Within PBE, monoclinic Cs4RbF5 (space group C2/m) (remark: doubtful) is found to have a hole mass (harmonic mean over directions) of 2.829 m_e. A sheet of W2Se3S (space group Cm) (1 layer) was studied in vdW-DF, where its ionization potential equals 5.5 eV. The (100) surface of Ga2AlAs2Sb (space group Imm2) (8.4 Å film) was studied in PBE, where its electron affinity equals 4.1 eV. Within PBEsol, CaC2-type lanthanum dicarbide (100) (9.7 Å thick layer) is found to have a work function of 2.9 eV. A neutral N self-interstitial (N_i) in trigonal NbMo2CN2 (space group P3m1) (24 atoms per supercell) was studied in PBE, where its density of states within about 0.4 eV of the Fermi level equals 0.318 states/eV per atom. Within PBEsol, monoclinic Cu2HfZr3 (space group Cm) is found to have a mean distance from Zr to its 4 nearest neighbours of 2.790 Å and a mean distance from Hf to its 4 nearest neighbours of 2.731 Å. tetragonal MoGeSi (space group I4mm) was studied in PBE, where its volume equals 14 Å³ per atom. Within PET-OMAD-S (machine-learned potential), monoclinic GaAlO3 is found to have a volume of 10 Å³ per atom. monoclinic ZrSn3S8 (space group C2/m) was studied in SevenNet-l3i5+D3(BJ) (machine-learned potential), where its shear modulus (Hill average) equals 21.70 GPa, its Young's modulus (Hill average) equals 55.01 GPa and its Poisson's ratio (Hill average) equals 0.268. rhombohedral CuZnSe2 (11-20) (space group R3m) (7.8 Å thick layer) was studied in PBEsol, where its density of states within about 0.2 eV of the Fermi level equals 0.555 states/eV per atom. Within LDA, a (110) slab of coloradoite (mercury telluride) (7.1 Å thick layer) (remark: doubtful: it includes the strain energy of another functional's geometry) is found to have a surface energy of 0.3 J/m². chalcopyrite-type LiPN2 (110) (8.1 Å thick layer) was studied in PBE, where its electron affinity equals 3.2 eV.